First-principles data

compound, symmetry, method, remark, result
rhombohedral TlRbSe, "R3m, #160", PET-OMAD-S (machine-learned potential), without LO-TO splitting, top zone-centre optical mode 125 cm⁻¹
rhombohedral ordered Hg0.2Mg0.8S0.2Te0.8, "R3m, #160", DFT (PBEsol), -, volume per atom 31.3 Å3/atom
cubic InCoTi2, "F-43m, #216", DFT (r2SCAN), doubtful; without LO-TO splitting, top zone-centre optical mode 263 cm⁻¹
cubic CuNi4Y, "F-43m, #216", TM, -, average DOS within approximately ±0.2 eV of the Fermi level 1.062 states/eV per atom